First-principles data

compound, system, theory, mean length of the Se atom's bonds to the host (in the third atomic layer) [Å], mean length of the Se atom's bonds to the host (in the fifth atomic layer) [Å], mean length of the Se atom's bonds to the host (in the seventh atomic layer) [Å], mean length of the Se atom's bonds to the host (in the ninth atomic layer) [Å]
H-covered GaP(001)-2×2, "neutral Se atom on P's site, 1.18 nm² periodic cell with one H atom on every dimer", r2SCAN+rVV10, 2.59, 2.53, 2.54, 2.52